Calculated properties

Formula	Space group	experiment	Method	Formation energy [eV per atom]
C16 Al<sub>2</sub>Cu	-	formation enthalpy = -9.75 kcal/mol (298 K)	vdW-DF-cx	-0.16
1T-NiTe<sub>2</sub>	P-3m1, No. 164	formation enthalpy = -0.304 eV/atom (298 K)	OFR2	-0.26